Computed values

[r2SCAN+rVV10] a-Si3N4 with 4.3 NH2/nm² and 4.3 NH/nm², etch step (*N)2(*NH)Si(NH2) + HF(g) → (*N)2(*NH)SiF + NH3(g) (HF replacing NH2, with a neighbouring group of the surface as the proton's relay), Si site with initial Si-N bond lengths of 1.71, 1.71, 1.81 and 1.85 Å, cleavage of the 1.71 Å bond, 1.16 nm² surface cell (remark: one patch of a glass that a learned potential made; one site of one small amorphous model; other bonds change too; the surface is metastable, as it has a lower form): zero-point correction to the activation barrier (from an intermediate) = -0.05 eV, change in zero-point energy from the separated reactants to the transition state = 0.13 eV
[r2SCAN+rVV10] amorphous SiO2 with 4.1 OH per nm², reaction O-H* + O-Hf(OH)3* → (O)2Hf(OH)2* + H2O (condensation; following O-H* + HfCl4 → O-HfCl3* + HCl and then O-HfCl3* + H2O → O-HfCl2(OH)* + HCl and then O-HfCl2(OH)* + H2O → O-HfCl(OH)2* + HCl and then O-HfCl(OH)2* + H2O → O-Hf(OH)3* + HCl; the grafted Hf is bonded to one O and one OH of the surface), 1.45 nm² cell (remark: one patch of a glass that a learned potential made): ZPVE correction to the activation barrier = -0.07 eV